## BaSbAsO6 [P312]
TM results
remark: doubtful
hole mass (harmonic mean over directions): 3.325 m_e

## yttrium palladium oxide (Y<sub>2</sub>Pd<sub>2</sub>O<sub>5</sub>) [P4<sub>2</sub>/m]
WC results
hole mass (harmonic mean over directions): 2.934 m_e

## zinc indium lead chloride (ZnIn<sub>2</sub>PbCl<sub>6</sub>) [R3]
WC results
hole mass (harmonic mean over directions): 2.058 m_e

## sodium thallium copper telluride (NaTlCu<sub>2</sub>Te<sub>2</sub>) [P-3m1]
DFT (LDA) results
hole mass (harmonic mean over directions): 0.149 m_e

## Fr<sub>2</sub>CuAgSO<sub>3</sub> [Cm]
DFT-PBEsol results
remark: doubtful
hole mass (harmonic mean over directions): 2.062 m_e

## RbNa2TaSe4 [I-42m]
DFT-r2SCAN results
hole mass (harmonic mean over directions): 1.125 m_e

## Mo<sub>3</sub>SSe<sub>4</sub>Te [Cm]
GFN1-xTB (tight binding) results
remark: doubtful: it relaxed to a cell whose proportions differ from the given one's by over 8%
hole mass (harmonic mean over directions): 0.539 m_e
shear modulus (Hill average): 37.20 GPa
Young's modulus (Hill average): 91.46 GPa
Poisson's ratio (Hill average): 0.229

## MgHg<sub>3</sub>S<sub>2</sub>Te<sub>2</sub> [R3m]
HISS results
remark: doubtful: the gap is so narrow that the bands may be inverted
hole mass (harmonic mean over directions): 0.159 m_e

## potassium lithium iodide (K<sub>2</sub>Li<sub>3</sub>I<sub>5</sub>) [C2/m]
DFT (LDA) results
hole mass (harmonic mean over directions): 0.759 m_e
shear modulus (Hill average): 6.51 GPa
Young's modulus (Hill average): 17.49 GPa
Poisson's ratio (Hill average): 0.344
longitudinal speed of sound in a polycrystal: 2.652 km/s

## RbCsMgBrCl<sub>3</sub> [I4mm]
DFT-PBEsol results
remark: doubtful
hole mass (harmonic mean over directions): 2.697 m_e

## Ca<sub>3</sub>S<sub>2</sub>Te [P-3m1]
DFT-PBEsol results
hole mass (harmonic mean over directions): 0.421 m_e
shear modulus (Hill average): 35.34 GPa
Young's modulus (Hill average): 86.79 GPa
elastic constant C11: 97.07 GPa
elastic constant C12: 27.56 GPa

## In2SiGeO7 [Imma]
r2SCAN+D3(BJ)-ATM results
hole mass (harmonic mean over directions): 4.441 m_e
highest zone-centre vibration of the computed cell: 874.5 cm⁻¹